With r²SCAN+rVV10, we obtain for ordered Hg$_{0.4}$Zn$_{0.6}$O (space group Cmc2$_1$, #36) a net magnetic moment of 0.00 μB/atom. With DFT-r2SCAN, we obtain for Ca$_2$W$_3$Si$_4$ (space group P2$_1$/c, #14) a net magnetic moment of 0.00 μB/atom. Calculations on BaSrPb$_2$Cd$_4$O$_8$ (space group I4/mmm, #139) with DFT-r2SCAN yield a net magnetic moment of 0.00 μB/atom. With r²SCAN+rVV10, we obtain for Mg$_2$NiSn (space group F$\bar{4}$3m, #216) a net magnetic moment of 0.00 μB/atom. With DFT-r2SCAN, we obtain for Ca$_2$OSe (space group C2/m, #12) a net magnetic moment of 0.00 μB/atom. With r²SCAN+rVV10, we obtain for AlO(NO$_3$) (space group P2/c, #13) a net magnetic moment of 0.00 μB/atom. Calculations on FeCoAl4 (space group I41/amd) with DFT-r2SCAN (remark: the magnetic order is undecided) yield a net magnetic moment of 0.17 μB/atom. With DFT-r2SCAN, we obtain for CdZn4Te5 (space group I-4) a net magnetic moment of 0.00 μB/atom. With r²SCAN+U, we obtain for VMoO$_3$ (space group R$\bar{3}$, #148) a net magnetic moment of 0.00 μB/atom. Calculations on AuGe$_2$O$_3$(BO$_3$) (space group C2/c, #15) with DFT-r2SCAN yield a net magnetic moment of 0.00 μB/atom. Calculations on InAsSe3 (space group P63mc) with r²SCAN+rVV10 yield a net magnetic moment of 0.00 μB/atom. Calculations on Lu$_2$RuCd (space group Pm$\bar{3}$m, #221) with DFT-r2SCAN yield a net magnetic moment of 0.00 μB/atom. Calculations on HoMn$_2$Si$_2$ (space group I4/mmm, #139) with DFT-r2SCAN (remark: 4f moments left out) yield a net magnetic moment of 0.00 μB/atom. Experiment gives it a saturation moment per atom of 1.33 μB (ThCr2Si2 type, powder, 4.2 K, at 20 kOe, Faraday method). With DFT-r2SCAN, we obtain for BiInO3 (space group Pna21) a net magnetic moment of 0.00 μB/atom. With DFT-HSE06, we obtain for NFO (space group I2$_1$2$_1$2$_1$, #24) a net magnetic moment of 0.29 μB/atom. Measurements on NiFe2O4 (spinel, Fd-3m) find a saturation moment per atom of 0.329 μB (low temperature). Calculations on Ag3RhHfO5 (space group C2/m, No. 12) with DFT-r2SCAN yield a net magnetic moment of 0.00 μB/atom.